| compound | space group | method | result |
|---|---|---|---|
| HfPd6Sn | P4/mmm, #123 | r2SCAN | average Bader volume per Hf atom 12.3 Å3; average Bader volume per Pd atom 16.5 Å3; average Bader volume per Sn atom 15.8 Å3 |
| Ni3PtO | Pm-3m, #221 | r2SCAN | average Bader volume per Ni atom 9.7 Å3; average Bader volume per Pt atom 19.7 Å3; average Bader volume per O atom 7.5 Å3 |